Calculated properties

According to r2SCANh, La8Ti7IrNb7MoO48 in P1 has a calculated band-gap energy (incl. SOC) of 1.45 eV, a D<sub>calc</sub> of 5.79 g/cm3 and an E<sub>hull</sub> (compound itself excluded from the hull) of 15 meV/atom.
According to r2SCAN+U, Mg3CdV4F16 in Immm has a calculated band-gap energy (incl. SOC) of 1.95 eV.
At the HSEsol level, Mg<sub>16</sub>Sn<sub>8</sub>Ge<sub>8</sub>AsN<sub>31</sub> in P1, No. 1 shows a calculated band-gap energy (incl. SOC) of 2.44 eV and a D<sub>calc</sub> of 4.92 g/cm3.
At the HSEsol level, Cs<sub>24</sub>Sn<sub>7</sub>Sb<sub>2</sub>Te<sub>23</sub> in P1, No. 1 shows a calculated band-gap energy (incl. SOC) of 0.56 eV, a D<sub>calc</sub> of 4.65 g/cm3 and an E<sub>hull</sub> (compound itself excluded from the hull) of 26 meV/atom.
According to HSE06, NiHf<sub>15</sub>O<sub>32</sub> in P1, No. 1 has a calculated band-gap energy (incl. SOC) of 2.39 eV.
According to HSE06+D3, Sr<sub>15</sub>In<sub>2</sub>Sn<sub>15</sub>O<sub>32</sub> in Amm2, No. 38 has a calculated band-gap energy (incl. SOC) of 0.56 eV, a D<sub>calc</sub> of 5.08 g/cm3 and an E<sub>hull</sub> (compound itself excluded from the hull) of 239 meV/atom.
At the HSE06 level, Li13MgScZr6N14 in P3 shows a calculated band-gap energy (incl. SOC) of 2.87 eV.